Within r2SCAN meta-GGA, sodium yttrium oxide (R-3m) is found to have an enthalpy of formation of -3.04 eV/atom.
PtTe (R-3m) was studied in r²SCAN+rVV10, where its enthalpy of formation equals -0.37 eV/atom.
Within r²SCANh, Ba8PbSn7O16 (P1) is found to have an enthalpy of formation of -2.17 eV/atom.
MgPtBe4 (F-43m) was studied in r2SCAN meta-GGA, where its enthalpy of formation equals -0.50 eV/atom.